Computed values

Compound; Space group; Theory; Result
PbPtPuO6; P-31c; DFT-r2SCAN; "Pt–O nearest-neighbor distance 2.02 Å; Pu–O nearest-neighbor distance 2.07 Å; Pb–O nearest-neighbor distance 2.51 Å"
La2Ni3CuP4; P-4m2; DFT-r2SCAN; "Ni–P nearest-neighbor distance 2.29 Å; Cu–P nearest-neighbor distance 2.40 Å; La–P nearest-neighbor distance 3.08 Å"
Sr3Al2Sb4; C2/m; r2SCAN+rVV10; "Al–Sb nearest-neighbor distance 2.64 Å; Sr–Sb nearest-neighbor distance 3.26 Å"
HfTiSi2As2; P4mm; DFT-r2SCAN; "d_NN(Si–Si) 2.49 Å; Ti–As nearest-neighbor distance 2.65 Å; Hf–As nearest-neighbor distance 2.71 Å"
C13H13Br3O3; P-1; r2SCAN+rVV10; "C–H nearest-neighbor distance 1.08 Å; C–O nearest-neighbor distance 1.20 Å; d_NN(C–C) 1.34 Å; C–Br nearest-neighbor distance 1.94 Å"
Tl2PuTa3O12; R-3m; r2SCAN+U; "Ta–O nearest-neighbor distance 1.96 Å; Pu–O nearest-neighbor distance 1.99 Å; Tl–O nearest-neighbor distance 3.01 Å"
Sc8P3NSe3; R-3m; DFT-r2SCAN; "Sc–N nearest-neighbor distance 2.31 Å; Sc–P nearest-neighbor distance 2.55 Å; Sc–Se nearest-neighbor distance 2.74 Å"
ZrNiGa2; Cmcm; DFT-r2SCAN; "Ni–Ga nearest-neighbor distance 2.43 Å; Zr–Ni nearest-neighbor distance 2.71 Å"